DFT results

formula; space group; case; method; result
MoW2Ge2Si4; I4mm, tetragonal; (110) surface plane, 9.1 Å film; r²SCAN; work function φ 4.25 eV
Sc6NiGa5; Cmmm; (010) surface, 13.9 Å film; HSE06; calculated band gap 0.00 eV
InScO3; R3, rhombohedral; neutral vacant In site (VIn) (site 2 of 2), 40-atom cell; PBEsol; "net spin magnetization integrated over the cell 3 μ_B; highest spin magnetic moment among all atomic sites 0.538 μ_B"
Y5PdCu4; P4/mmm; (101) surface, 10.1 Å film; r2SCAN+D3(BJ); electronic DOS in a window of about ±0.2 eV centered on the Fermi energy 0.659 states/eV per atom